Relaxed structures from a DFT study of the reaction Cl* + H* → HCl(g) (recombinative desorption) at the two atoms of the upper terrace's last dimer (Si-Cl and Ge-H) on otherwise clean Si(001)-2×1 with rebonded SB steps

They can include metastable forms and reference structures, such as a clean host or a free molecule. Learned potentials proposed many of the starting structures, and made any amorphous part.

A slab (ClGeH65Si203), relaxed in r2SCAN+rVV10 with the first 128 atoms held:
270
Lattice="15.3748 0 0 0 30.7495 0 0 0 22.5" pbc="T T F"
H 1.922 0.789 6
H 5.766 0.789 6
H 9.609 0.789 6
H 13.453 0.789 6
H 1.922 3.055 6
H 5.766 3.055 6
H 9.609 3.055 6
H 13.453 3.055 6
H 1.922 4.633 6
H 5.766 4.633 6
H 9.609 4.633 6
H 13.453 4.633 6
H 1.922 6.899 6
H 5.766 6.899 6
H 9.609 6.899 6
H 13.453 6.899 6
H 1.922 8.476 6
H 5.766 8.476 6
H 9.609 8.476 6
H 13.453 8.476 6
H 1.922 10.742 6
H 5.766 10.742 6
H 9.609 10.742 6
H 13.453 10.742 6
H 1.922 12.32 6
H 5.766 12.32 6
H 9.609 12.32 6
H 13.453 12.32 6
H 1.922 14.586 6
H 5.766 14.586 6
H 9.609 14.586 6
H 13.453 14.586 6
H 1.922 16.164 6
H 5.766 16.164 6
H 9.609 16.164 6
H 13.453 16.164 6
H 1.922 18.43 6
H 5.766 18.43 6
H 9.609 18.43 6
H 13.453 18.43 6
H 1.922 20.007 6
H 5.766 20.007 6
H 9.609 20.007 6
H 13.453 20.007 6
H 1.922 22.273 6
H 5.766 22.273 6
H 9.609 22.273 6
H 13.453 22.273 6
H 1.922 23.851 6
H 5.766 23.851 6
H 9.609 23.851 6
H 13.453 23.851 6
H 1.922 26.117 6
H 5.766 26.117 6
H 9.609 26.117 6
H 13.453 26.117 6
H 1.922 27.695 6
H 5.766 27.695 6
H 9.609 27.695 6
H 13.453 27.695 6
H 1.922 29.961 6
H 5.766 29.961 6
H 9.609 29.961 6
H 13.453 29.961 6
Si 1.922 1.922 6.968
Si 5.766 1.922 6.968
Si 9.609 1.922 6.968
Si 13.453 1.922 6.968
Si 1.922 5.766 6.968
Si 5.766 5.766 6.968
Si 9.609 5.766 6.968
Si 13.453 5.766 6.968
Si 1.922 9.609 6.968
Si 5.766 9.609 6.968
Si 9.609 9.609 6.968
Si 13.453 9.609 6.968
Si 1.922 13.453 6.968
Si 5.766 13.453 6.968
Si 9.609 13.453 6.968
Si 13.453 13.453 6.968
Si 1.922 17.297 6.968
Si 5.766 17.297 6.968
Si 9.609 17.297 6.968
Si 13.453 17.297 6.968
Si 1.922 21.14 6.968
Si 5.766 21.14 6.968
Si 9.609 21.14 6.968
Si 13.453 21.14 6.968
Si 1.922 24.984 6.968
Si 5.766 24.984 6.968
Si 9.609 24.984 6.968
Si 13.453 24.984 6.968
Si 1.922 28.828 6.968
Si 5.766 28.828 6.968
Si 9.609 28.828 6.968
Si 13.453 28.828 6.968
Si 0 1.922 8.327
Si 3.844 1.922 8.327
Si 7.687 1.922 8.327
Si 11.531 1.922 8.327
Si 0 5.766 8.327
Si 3.844 5.766 8.327
Si 7.687 5.766 8.327
Si 11.531 5.766 8.327
Si 0 9.609 8.327
Si 3.844 9.609 8.327
Si 7.687 9.609 8.327
Si 11.531 9.609 8.327
Si 0 13.453 8.327
Si 3.844 13.453 8.327
Si 7.687 13.453 8.327
Si 11.531 13.453 8.327
Si 0 17.297 8.327
Si 3.844 17.297 8.327
Si 7.687 17.297 8.327
Si 11.531 17.297 8.327
Si 0 21.14 8.327
Si 3.844 21.14 8.327
Si 7.687 21.14 8.327
Si 11.531 21.14 8.327
Si 0 24.984 8.327
Si 3.844 24.984 8.327
Si 7.687 24.984 8.327
Si 11.531 24.984 8.327
Si 0 28.828 8.327
Si 3.844 28.828 8.327
Si 7.687 28.828 8.327
Si 11.531 28.828 8.327
Si -0.001 3.834 9.616
Si 7.687 3.834 9.616
Si 3.842 3.854 9.615
Si 11.53 3.854 9.615
Si -0.001 11.529 9.618
Si 3.879 11.514 9.617
Si 7.679 11.526 9.612
Si 11.559 11.516 9.631
Si 0.013 26.908 9.618
Si 3.892 26.923 9.619
Si 7.701 26.907 9.618
Si 11.579 26.922 9.619
Si 3.852 15.377 9.671
Si 7.658 15.374 9.67
Si 11.554 15.38 9.664
Si 15.344 15.377 9.671
Si 3.872 19.22 9.715
Si 7.661 19.216 9.714
Si 11.563 19.217 9.718
Si 15.343 19.217 9.711
Si 3.849 23.061 9.674
Si 7.648 23.064 9.669
Si 11.535 23.06 9.675
Si 15.337 23.062 9.672
Si 3.839 7.709 9.782
Si 7.688 7.705 9.796
Si 11.533 7.708 9.78
Si 15.37 7.706 9.799
Si 3.84 30.736 9.793
Si 7.685 30.724 9.783
Si 11.528 30.736 9.792
Si 15.373 30.724 9.783
Si 1.921 3.844 10.939
Si 5.764 3.843 10.938
Si 9.609 3.841 10.939
Si 13.451 3.845 10.939
Si 1.944 11.492 10.881
Si 9.603 11.479 10.89
Si 9.611 15.359 10.945
Si 1.955 26.946 10.886
Si 9.643 26.935 10.888
Si 5.789 11.57 10.968
Si 13.48 11.568 10.98
Si 1.908 15.358 10.965
Si 1.917 19.218 11.012
Si 9.61 19.2 11.02
Si 1.903 23.08 10.964
Si 9.585 23.069 10.963
Si 5.804 26.867 10.972
Si 13.491 26.866 10.971
Si 5.75 15.409 11.071
Si 13.443 15.416 11.078
Si 5.745 23.03 11.078
Si 13.432 23.024 11.081
Si 1.923 7.737 11.229
Si 5.758 7.746 11.225
Si 9.619 7.73 11.225
Si 13.443 7.757 11.237
Si 5.769 19.223 11.181
Si 13.458 19.215 11.189
Si 1.911 30.703 11.228
Si 5.768 30.688 11.226
Si 9.599 30.699 11.227
Si 13.455 30.687 11.226
Si 1.925 13.386 12.199
Si 9.631 13.388 12.162
Si 9.615 25.039 12.206
Si 1.926 25.051 12.203
Si 13.411 13.46 12.35
Si 9.613 17.245 12.317
Si 1.903 17.268 12.317
Si 1.9 21.17 12.314
Si 9.588 21.158 12.315
Si 5.732 13.456 12.353
Si 5.735 24.985 12.361
Si 13.424 24.983 12.358
Si 1.812 2.01 12.457
Si 5.866 2.003 12.454
Si 9.501 2.007 12.457
Si 13.554 2.002 12.453
Si 2.029 5.679 12.457
Si 5.656 5.683 12.456
Si 9.719 5.675 12.458
Si 13.343 5.686 12.456
Si 2.007 9.798 12.533
Si 5.656 9.807 12.55
Si 9.732 9.78 12.539
Si 5.763 17.256 12.545
Si 1.999 28.645 12.537
Si 9.688 28.64 12.539
Si 13.341 9.818 12.575
Si 13.456 17.255 12.572
Si 5.772 21.186 12.558
Si 13.462 21.179 12.561
Si 5.662 28.627 12.554
Si 13.35 28.626 12.552
Si 3.841 2.902 13.192
Si 11.529 2.899 13.192
Si 7.685 4.788 13.187
Si 15.371 4.789 13.188
Si 7.709 10.662 13.3
Si 15.369 10.702 13.346
Si 7.682 27.732 13.348
Si 15.369 27.733 13.348
Si 7.739 13.127 13.531
Si 3.8 12.938 13.611
Si 11.457 13.024 13.584
Si 0.031 13.16 13.559
Si 0.038 25.279 13.573
Si 7.727 25.277 13.572
Si 3.801 25.506 13.614
Si 11.49 25.487 13.616
Si 0.105 17.094 13.837
Si 3.744 17.125 13.805
Si 7.786 17.112 13.803
Si 11.425 17.127 13.824
Si 0.105 21.341 13.837
Si 3.741 21.316 13.799
Si 11.425 21.27 13.794
Si 7.788 21.38 13.835
Si 7.682 2.559 13.9
Si 15.369 2.56 13.901
Si 3.843 5.13 13.907
Si 11.532 5.127 13.908
Si 3.815 10.449 13.987
Si 11.508 10.509 14.002
Si 3.813 27.996 13.984
Si 11.502 27.985 13.982
Si 2.876 14.946 14.416
Si 2.87 23.496 14.408
Si 10.579 23.468 14.419
Si 2.921 19.221 14.552
Si 8.489 19.235 14.635
Si 10.717 19.205 14.741
Si 0.698 19.218 14.785
Si 8.387 15.006 14.92
Ge 10.851 14.984 14.949
Si 0.652 15.016 15.017
Si 0.648 23.419 15.029
Si 8.352 23.431 15.04
H 11.299 15.015 16.42
Cl 7.617 15.01 16.85

A slab (ClGeH65Si203), relaxed in r2SCAN+rVV10 with the first 128 atoms held:
270
Lattice="15.3748 0 0 0 30.7495 0 0 0 25" pbc="T T F"
H 1.922 0.789 6
H 5.766 0.789 6
H 9.609 0.789 6
H 13.453 0.789 6
H 1.922 3.055 6
H 5.766 3.055 6
H 9.609 3.055 6
H 13.453 3.055 6
H 1.922 4.633 6
H 5.766 4.633 6
H 9.609 4.633 6
H 13.453 4.633 6
H 1.922 6.899 6
H 5.766 6.899 6
H 9.609 6.899 6
H 13.453 6.899 6
H 1.922 8.476 6
H 5.766 8.476 6
H 9.609 8.476 6
H 13.453 8.476 6
H 1.922 10.742 6
H 5.766 10.742 6
H 9.609 10.742 6
H 13.453 10.742 6
H 1.922 12.32 6
H 5.766 12.32 6
H 9.609 12.32 6
H 13.453 12.32 6
H 1.922 14.586 6
H 5.766 14.586 6
H 9.609 14.586 6
H 13.453 14.586 6
H 1.922 16.164 6
H 5.766 16.164 6
H 9.609 16.164 6
H 13.453 16.164 6
H 1.922 18.43 6
H 5.766 18.43 6
H 9.609 18.43 6
H 13.453 18.43 6
H 1.922 20.007 6
H 5.766 20.007 6
H 9.609 20.007 6
H 13.453 20.007 6
H 1.922 22.273 6
H 5.766 22.273 6
H 9.609 22.273 6
H 13.453 22.273 6
H 1.922 23.851 6
H 5.766 23.851 6
H 9.609 23.851 6
H 13.453 23.851 6
H 1.922 26.117 6
H 5.766 26.117 6
H 9.609 26.117 6
H 13.453 26.117 6
H 1.922 27.695 6
H 5.766 27.695 6
H 9.609 27.695 6
H 13.453 27.695 6
H 1.922 29.961 6
H 5.766 29.961 6
H 9.609 29.961 6
H 13.453 29.961 6
Si 1.922 1.922 6.968
Si 5.766 1.922 6.968
Si 9.609 1.922 6.968
Si 13.453 1.922 6.968
Si 1.922 5.766 6.968
Si 5.766 5.766 6.968
Si 9.609 5.766 6.968
Si 13.453 5.766 6.968
Si 1.922 9.609 6.968
Si 5.766 9.609 6.968
Si 9.609 9.609 6.968
Si 13.453 9.609 6.968
Si 1.922 13.453 6.968
Si 5.766 13.453 6.968
Si 9.609 13.453 6.968
Si 13.453 13.453 6.968
Si 1.922 17.297 6.968
Si 5.766 17.297 6.968
Si 9.609 17.297 6.968
Si 13.453 17.297 6.968
Si 1.922 21.14 6.968
Si 5.766 21.14 6.968
Si 9.609 21.14 6.968
Si 13.453 21.14 6.968
Si 1.922 24.984 6.968
Si 5.766 24.984 6.968
Si 9.609 24.984 6.968
Si 13.453 24.984 6.968
Si 1.922 28.828 6.968
Si 5.766 28.828 6.968
Si 9.609 28.828 6.968
Si 13.453 28.828 6.968
Si 0 1.922 8.327
Si 3.844 1.922 8.327
Si 7.687 1.922 8.327
Si 11.531 1.922 8.327
Si 0 5.766 8.327
Si 3.844 5.766 8.327
Si 7.687 5.766 8.327
Si 11.531 5.766 8.327
Si 0 9.609 8.327
Si 3.844 9.609 8.327
Si 7.687 9.609 8.327
Si 11.531 9.609 8.327
Si 0 13.453 8.327
Si 3.844 13.453 8.327
Si 7.687 13.453 8.327
Si 11.531 13.453 8.327
Si 0 17.297 8.327
Si 3.844 17.297 8.327
Si 7.687 17.297 8.327
Si 11.531 17.297 8.327
Si 0 21.14 8.327
Si 3.844 21.14 8.327
Si 7.687 21.14 8.327
Si 11.531 21.14 8.327
Si 0 24.984 8.327
Si 3.844 24.984 8.327
Si 7.687 24.984 8.327
Si 11.531 24.984 8.327
Si 0 28.828 8.327
Si 3.844 28.828 8.327
Si 7.687 28.828 8.327
Si 11.531 28.828 8.327
Si 0 3.834 9.616
Si 7.688 3.834 9.616
Si 3.842 3.854 9.614
Si 11.531 3.854 9.615
Si -0.001 11.529 9.618
Si 3.88 11.514 9.617
Si 7.679 11.526 9.611
Si 11.56 11.516 9.631
Si 0.013 26.907 9.618
Si 3.892 26.922 9.619
Si 7.701 26.907 9.618
Si 11.578 26.923 9.618
Si 3.852 15.377 9.672
Si 7.658 15.374 9.669
Si 11.554 15.38 9.664
Si 15.345 15.377 9.671
Si 3.872 19.22 9.715
Si 7.661 19.216 9.714
Si 11.563 19.217 9.718
Si 15.342 19.217 9.711
Si 3.85 23.061 9.674
Si 7.649 23.064 9.669
Si 11.535 23.06 9.675
Si 15.337 23.062 9.672
Si 3.84 7.709 9.781
Si 7.688 7.705 9.796
Si 11.533 7.708 9.78
Si 15.371 7.706 9.798
Si 3.84 30.736 9.793
Si 7.685 30.724 9.783
Si 11.528 30.736 9.793
Si 15.372 30.724 9.783
Si 1.922 3.845 10.939
Si 5.764 3.843 10.937
Si 9.609 3.84 10.939
Si 13.452 3.843 10.939
Si 1.944 11.49 10.882
Si 9.603 11.479 10.889
Si 9.611 15.359 10.945
Si 1.955 26.948 10.887
Si 9.643 26.936 10.888
Si 5.79 11.57 10.969
Si 13.481 11.568 10.98
Si 1.909 15.358 10.965
Si 1.916 19.219 11.012
Si 9.61 19.2 11.021
Si 1.903 23.081 10.965
Si 9.586 23.07 10.963
Si 5.805 26.868 10.972
Si 13.49 26.864 10.97
Si 5.751 15.409 11.071
Si 13.443 15.417 11.078
Si 5.746 23.03 11.078
Si 13.431 23.024 11.081
Si 1.923 7.737 11.229
Si 5.758 7.745 11.225
Si 9.618 7.729 11.225
Si 13.443 7.756 11.236
Si 5.769 19.223 11.18
Si 13.457 19.215 11.19
Si 1.91 30.703 11.228
Si 5.768 30.687 11.226
Si 9.599 30.698 11.227
Si 13.455 30.687 11.226
Si 1.927 13.386 12.199
Si 9.631 13.388 12.162
Si 9.613 25.039 12.205
Si 1.928 25.051 12.203
Si 13.411 13.46 12.35
Si 9.613 17.245 12.318
Si 1.904 17.268 12.316
Si 1.9 21.17 12.314
Si 9.589 21.159 12.316
Si 5.733 13.457 12.353
Si 5.735 24.986 12.359
Si 13.422 24.982 12.358
Si 1.812 2.011 12.457
Si 5.865 2.003 12.452
Si 9.501 2.006 12.457
Si 13.554 2.002 12.455
Si 2.031 5.679 12.458
Si 5.656 5.682 12.455
Si 9.718 5.674 12.458
Si 13.345 5.685 12.455
Si 2.008 9.797 12.533
Si 9.73 9.779 12.537
Si 5.764 17.257 12.544
Si 1.999 28.646 12.538
Si 9.685 28.64 12.54
Si 5.655 9.806 12.55
Si 13.341 9.817 12.575
Si 13.456 17.255 12.572
Si 5.773 21.186 12.557
Si 13.462 21.179 12.562
Si 5.661 28.628 12.554
Si 13.347 28.624 12.551
Si 3.841 2.903 13.191
Si 11.529 2.896 13.195
Si 7.685 4.784 13.185
Si 15.373 4.789 13.187
Si 7.708 10.662 13.301
Si 15.369 10.704 13.341
Si 15.368 27.73 13.343
Si 7.68 27.735 13.353
Si 7.739 13.127 13.531
Si 3.803 12.938 13.612
Si 11.456 13.024 13.584
Si 0.031 13.162 13.558
Si 0.038 25.276 13.572
Si 7.726 25.279 13.573
Si 3.803 25.509 13.615
Si 11.487 25.488 13.616
Si 0.106 17.101 13.837
Si 3.744 17.126 13.803
Si 7.787 17.114 13.803
Si 11.427 17.123 13.824
Si 0.106 21.339 13.838
Si 3.742 21.318 13.796
Si 11.425 21.273 13.796
Si 7.788 21.377 13.835
Si 7.681 2.556 13.9
Si 15.37 2.561 13.902
Si 3.844 5.131 13.91
Si 11.533 5.126 13.905
Si 3.815 10.449 13.989
Si 11.507 10.51 13.996
Si 3.812 28 13.988
Si 11.501 27.984 13.982
Si 2.877 14.946 14.415
Si 2.873 23.5 14.408
Si 10.574 23.469 14.417
Si 2.916 19.223 14.548
Si 8.481 19.234 14.65
Si 10.709 19.204 14.723
Si 0.694 19.22 14.796
Si 8.385 15.006 14.92
Si 0.651 15.019 15.014
Ge 10.849 14.982 14.95
Si 0.649 23.418 15.031
Si 8.348 23.43 15.036
H 11.295 15.014 16.421
Cl 7.617 15.011 16.85
